Simulation summary

r2SCAN+rVV10 predicts that glassy Nb<sub>0.36</sub>W<sub>0.36</sub>Ta<sub>0.28</sub>O<sub>2.68</sub> (remark: a learned potential made the glass; the cells have voids) has a phonon heat capacity C<sub>v</sub>(100 K) in the harmonic approximation of 0.155 J/(g K), a phonon heat capacity C<sub>v</sub>(150 K) in the harmonic approximation of 0.224 J/(g K), a phonon heat capacity C<sub>v</sub>(200 K) in the harmonic approximation of 0.277 J/(g K), a phonon heat capacity C<sub>v</sub>(250 K) in the harmonic approximation of 0.318 J/(g K), a phonon heat capacity C<sub>v</sub>(300 K) in the harmonic approximation of 0.348 J/(g K) and a phonon heat capacity C<sub>v</sub>(400 K) in the harmonic approximation of 0.390 J/(g K).
r2SCAN+rVV10 gives amorphous 82SiO₂–18ZnO (mol%) (remark: a learned potential made the glass) a phonon heat capacity C<sub>v</sub>(500 K) in the harmonic approximation of 0.876 J/(g K) and a phonon heat capacity C<sub>v</sub>(600 K) in the harmonic approximation of 0.931 J/(g K).